| compound | space group | method | net spin moment [μ_B/atom] |
|---|---|---|---|
| Ru1 Sb3 Zr5 | P63/mcm | r2SCAN | 0.00 |